First-principles data

Al₅RuCuCo₂Pt in Cm by BEEF-vdW → density of states within about 0.4 eV of the Fermi level 0.650 states/eV per atom, energy of mixing from PtCo2Cu2Al5 and PtCo2Ru2Al5 in the C2/m structure -1.837 meV/atom
WNb₅ in Cmmm, point defect v_Nb⁰ (next to 12 Nb and 2 W), cell size N_atoms = 24 by hybrid DFT (HSE06) → density of states within about 0.4 eV of the Fermi level 0.994 states/eV per atom
Ni₅Nb in F4̄3m, vanadium replacing Nb, substitution level 1/4 by hybrid DFT (HSE06) → density of states within about 0.4 eV of the Fermi level 0.487 states/eV per atom
FeCo2Ga in Fm-3m, Ta substituting for Ga, 1 in 8 by DFT-PBEsol → density of states within about 0.4 eV of the Fermi level 0.613 states/eV per atom, spin polarisation near the Fermi level -30.34 %, net spin moment of the cell 41.15 μB, largest spin moment on one atom 2.844 μB
Mg6In2Ga in P-62m by hybrid DFT (HSE06) (remark: doubtful) → density of states within about 0.4 eV of the Fermi level 0.263 states/eV per atom
Mn₈Si in I4/mmm by r2SCAN+rVV10 → density of states within about 0.4 eV of the Fermi level 1.127 states/eV per atom
ScLa₃Sr₃Se₈ in R3̄m by OFR2 → density of states within about 0.4 eV of the Fermi level 0.401 states/eV per atom
GaTi₄Ge₇ in C2 by WC → density of states within about 0.4 eV of the Fermi level 0.296 states/eV per atom
Hf2Ge in I4/mcm, As substituting for Ge, 1 in 8 by DFT (r2SCAN) → density of states within about 0.4 eV of the Fermi level 0.373 states/eV per atom
BiPd₆O₈ in Fm3̄m by DFT-PBEsol → density of states within about 0.4 eV of the Fermi level 0.244 states/eV per atom
4Ha-NbSe₂, point defect Te_Se (site 1 of 4), doped with 12.5% tellurium by rev-vdW-DF2 → density of states within about 0.4 eV of the Fermi level 0.775 states/eV per atom
Cu₆CaO₈ in Fm3̄m, point defect Fe_Cu, substitution level 1/24 by DFT (r2SCAN) (remark: doubtful: the cells may be in different spin or electronic states, so their differences needn't come from the stated change) → density of states within about 0.4 eV of the Fermi level 0.264 states/eV per atom
FeSi-type AlPd, point defect Ni_Pd, substitution level 1/16 by DFT-PBEsol → density of states within about 0.4 eV of the Fermi level 0.279 states/eV per atom
Sc3PdAg2 in P4/mmm, neutral Pd vacancy, 24-atom cell by BEEF-vdW → density of states within about 0.4 eV of the Fermi level 1.041 states/eV per atom
Ti₄C₂SbP in P6̄m2 by DFT (r2SCAN) → density of states within about 0.4 eV of the Fermi level 0.481 states/eV per atom
SrCa2Pt9 in R-3m, Ta substituting for Sr, 1 in 4 by DFT-PBEsol → density of states within about 0.4 eV of the Fermi level 0.593 states/eV per atom
Cd₂Mg₂S₃Se in Cmmm, point defect Cd_Mg⁰, cell size N_atoms = 32 by DFT-PBEsol → density of states within about 0.4 eV of the Fermi level 0.124 states/eV per atom
InSrBa₂ in P4/mmm, point defect Sn_In, doped with 25% tin by DFT (r2SCAN) → density of states within about 0.4 eV of the Fermi level 1.022 states/eV per atom
Co₃FeSc₂ in R3̄m, point defect Hf_Sc, substitution level 1/8 by rVV10 → density of states within about 0.4 eV of the Fermi level 1.055 states/eV per atom, spin polarisation near the Fermi level -29.67 %, net spin moment of the cell 16.39 μB, largest spin moment on one atom 2.074 μB
SnPd₁₄Sb in P4/mmm, point defect Sn_Pd⁰ (site 4 of 5), cell size N_atoms = 32 by hybrid DFT (HSE06) → density of states within about 0.4 eV of the Fermi level 0.431 states/eV per atom
Pt5Se9Te in P1, Nb substituting for Pt (site 5 of 5), 1 in 10 by hybrid DFT (HSE06) → density of states within about 0.4 eV of the Fermi level 0.233 states/eV per atom
Ni₂ZrSi₂ in I4/mmm by DFT (LDA) → density of states within about 0.4 eV of the Fermi level 0.615 states/eV per atom
IrCa₄ in Pm3̄m, point defect Co_Ir, substitution level 1/8 by vdW-DF2 → density of states within about 0.4 eV of the Fermi level 0.726 states/eV per atom
GaPd₅Mg in P4/mmm, point defect Mg_Pd⁰ (12-fold site), cell size N_atoms = 28 by rev-vdW-DF2 → density of states within about 0.4 eV of the Fermi level 0.503 states/eV per atom
SnZr₃ in Pm3̄m, point defect In_Sn, substitution level 1/8 by DFT-PBEsol → density of states within about 0.4 eV of the Fermi level 1.207 states/eV per atom
Sc3TiN4 in Cmmm, neutral Ti-on-Sc antisite (site 1 of 2), 32-atom cell by r2SCAN+rVV10 → density of states within about 0.4 eV of the Fermi level 0.213 states/eV per atom
Au3Ga2Al in Pmmn by N12 → density of states within about 0.4 eV of the Fermi level 0.300 states/eV per atom
Ru₂BaBP in I4mm by DFT-PBEsol → density of states within about 0.4 eV of the Fermi level 0.336 states/eV per atom
Pt₂Ta in I4/mmm by r2SCAN+SOC → density of states within about 0.4 eV of the Fermi level 0.377 states/eV per atom
Co₃Cr in P4/mmm, point defect Co_Cr⁰, cell size N_atoms = 32 by DFT (r2SCAN) (remark: doubtful) → density of states within about 0.4 eV of the Fermi level 0.837 states/eV per atom, spin polarisation near the Fermi level -31.74 %, net spin moment of the cell 46.29 μB, largest spin moment on one atom 2.561 μB
SrRuO3 in I4/mcm, Cr substituting for Ru, 1 in 8 by DFT (r2SCAN) (remark: doubtful) → density of states within about 0.4 eV of the Fermi level 0.261 states/eV per atom, net spin moment of the cell 17.98 μB, largest spin moment on one atom 2.482 μB
Ga₂AuPt in P3̄m1, point defect Hᵢ⁰, cell size N_atoms = 36 by hybrid DFT (HSE06) → density of states within about 0.4 eV of the Fermi level 0.294 states/eV per atom